DFT results

DFT-r2SCAN gives hexagonal MnNi6Sn (No. 187) a density of states at the Fermi level of 0.84 per eV per atom.

DFT-r2SCAN gives MoSn2 (P6222) a density of states at the Fermi level of 0.40 per eV per atom.

DFT-r2SCAN gives orthorhombic Sc3RuB7 (No. 63) a density of states at the Fermi level of 0.28 per eV per atom.

DFT-r2SCAN predicts that monoclinic TiW4Cr (No. 12) has a density of states at the Fermi level of 0.50 per eV per atom.

DFT-r2SCAN predicts that tetragonal Nb5Rh4Pt (No. 123) has a density of states at the Fermi level of 0.80 per eV per atom.

r2SCAN+rVV10 predicts that hexagonal RbV3Sb5 (No. 191) has a density of states at the Fermi level of 0.33 per eV per atom.

DFT-r2SCAN gives trigonal LaPd2InGa2 (No. 164) a density of states at the Fermi level of 0.57 per eV per atom.

DFT-r2SCAN predicts that orthorhombic Nb4AuIn (No. 65) has a density of states at the Fermi level of 0.59 per eV per atom.

DFT-r2SCAN predicts that hexagonal Mo2Co3Ga (No. 194) has a density of states at the Fermi level of 0.81 per eV per atom.

r2SCAN+rVV10 gives cubic SnV4Te8 (No. 216) a density of states at the Fermi level of 0.38 per eV per atom.

DFT-r2SCAN gives hexagonal YZr3 (No. 194) a density of states at the Fermi level of 0.68 per eV per atom.

DFT-r2SCAN gives orthorhombic Pd3InO6 (No. 65) a density of states at the Fermi level of 0.18 per eV per atom.

DFT-r2SCAN predicts that tetragonal BaCa2Al (No. 99) has a density of states at the Fermi level of 0.64 per eV per atom.

DFT-r2SCAN predicts that orthorhombic La12Ni5Zn (No. 71) has a density of states at the Fermi level of 0.85 per eV per atom.

DFT-r2SCAN gives orthorhombic Cu6Zn6In (No. 71) a density of states at the Fermi level of 0.19 per eV per atom.

DFT-r2SCAN gives orthorhombic FeRuRh4 (No. 47) a density of states at the Fermi level of 1.04 per eV per atom.

DFT-r2SCAN predicts that orthorhombic MoIrPt (No. 44) has a density of states at the Fermi level of 0.61 per eV per atom.

DFT-r2SCAN predicts that tetragonal CrRh8 (No. 139) has a density of states at the Fermi level of 1.13 per eV per atom.

DFT-r2SCAN gives monoclinic Ag2In8Ga (No. 12) a density of states at the Fermi level of 0.36 per eV per atom.

DFT-r2SCAN predicts that Ta2V2Mo3 (C2/m) has a density of states at the Fermi level of 0.82 per eV per atom.

DFT-r2SCAN predicts that rhombohedral Co3Sn4 (No. 166) has a density of states at the Fermi level of 0.40 per eV per atom.

DFT-r2SCAN gives tetragonal YRuIrGe2 (No. 119) a density of states at the Fermi level of 0.33 per eV per atom.

DFT-r2SCAN gives tetragonal ordered LiHg0.2Cd0.8 (No. 123) a density of states at the Fermi level of 0.31 per eV per atom.

DFT-r2SCAN gives monoclinic U3NpOs2 (No. 8) a density of states at the Fermi level of 1.14 per eV per atom.